DFT results

Formula & Symmetry & Functional & Position of the strongest Raman peak [cm-1] & Percent area of the most intense Raman band & Scattering efficiency of the most intense Raman band [×10⁻⁹ per cm per sr] & Total Raman scattering efficiency [×10⁻⁹ per cm per sr] & Mean ε∞ & experiment \\
\hline
O12TeY6 & #148 & r²SCAN & 702 & 39 & 180 & 470 & 3.86 & - \\
CdCu2SSe3Si & #8 & r²SCAN & 263 & 35 & 4500 & 13000 & 7.99 & - \\
zinc azide & #5 & r²SCAN & 86 & 21 & 280 & 1300 & 2.92 & - \\
hexagonal BaAl2O4 & P63 & r²SCAN & 420 & 16 & 14 & 87 & 2.86 & - \\
CaGeO5Zr & #2 & r²SCAN & 504 & 15 & 55 & 380 & 3.64 & - \\
GaIn3P4 & #215 & r²SCAN & 308 & 50 & 980 & 2000 & 9.72 & - \\
Ca3Ge5O14Zn & #150 & r²SCAN & 564 & 21 & 83 & 390 & 3.36 & - \\
wurtzite zinc sulfide & - & r²SCAN & 282 & 45 & 18 & 39 & 5.38 & ZnS (phase not stated): electronic permittivity = 5.13 \\